Simulation summary

La5CTe4 (I4)
functional: r²SCAN+rVV10
states at the Fermi level per eV per atom of its element (La 5d): 0.97
states at the Fermi level per eV per atom of its element (La 4f): 0.13
states at the Fermi level per eV per atom of its element (C 2p): 0.11
states at the Fermi level per eV per atom of its element (Te 5s): 0.008
states at the Fermi level per eV per atom of its element (Te 5p): 0.076

AgNi8La3 (R3m, #160)
functional: r²SCAN
mean Bader charge (La): 1.21 e
mean Bader charge (Ni): -0.42 e
mean Bader charge (Ag): -0.27 e

RhCu2Ge (Fmmm, #69)
functional: r²SCAN
plasma frequency: 4.66 eV
rms Fermi velocity: 4.47 ×10⁵ m/s
resistivity times mean free path: 11.7 ×10⁻¹⁶ Ω m²
lowest plasma frequency: 3.59 eV
highest plasma frequency: 5.40 eV
resistivity times mean free path along best axis: 8.77 ×10⁻¹⁶ Ω m²

Zn4Pt2LaCa (Amm2, #38)
functional: r²SCAN
colour CIELAB (L*): 79
colour CIELAB (a*): 3
colour CIELAB (b*): 3
colour CIELAB (C*): 5